Computed values

At the DFT (PBEsol) level, a (100) film of SrFeCoSi2 (about 12 Å thick) shows a WF of 3.86 eV. According to r2SCAN meta-GGA, the (100) surface of CaZn2GaSi (space group I-4m2) (6.0 Å film) has a WF of 3.93 eV. According to r2SCAN meta-GGA, a cubic LiCu$_{2}$Si(110) slab (space group No. 225) (8.0-Å-thick slab) has a WF of 4.00 eV. At the HSE06 hybrid DFT level, a hexagonal Y$_{3}$PdZn$_{3}$Si$_{2}$(10$\bar{1}$0) slab (space group No. 189) (11.7-Å-thick slab) shows a WF of 2.98 eV. At the DFT-LDA level, a trigonal Cu$_{3}$In$_{2}$(0001) slab (space group No. 164) (16.1-Å-thick slab) shows a WF of 4.40 eV. According to HSE06 hybrid DFT, the (110) surface of TiVZn4 (space group P4/mmm) (5.8 Å film) (remark: doubtful: the cells may be in different spin or electronic states, so their differences needn't come from the stated change) has a WF of 4.11 eV. At the HSE06 hybrid DFT level, the (101) surface of TiV3 (space group P4/nmm) (8.7 Å film) shows a WF of 3.64 eV. According to r²SCAN+rVV10, a nanosheet of monoclinic SbVS$_{4}$ (space group No. 12) (thickness 1 layer) has a WF of 6.22 eV.